tetragonal cesium superoxide (space group No. 139), neutral point defect V_{O}, 24-atom cell, Cs-rich | DFT (LDA) (remark: doubtful: it includes the strain energy of another functional's geometry) | defect formation energy: 0.53 eV
cesium zinc indium phosphide CsZnInP2 (space group No. 12), (100) face, 13.3 Å film | r2SCAN+D3(BJ)-ATM | ionization energy: 3.67 eV